DFT results

At the r2SCAN level, V3O7 (C2) shows a formation energy per atom of -2.4 eV/atom. In the lab, V3O7 (C2/c) shows a formation enthalpy of -2327.9 kJ/mol, or -2.4127 eV/atom (298 K).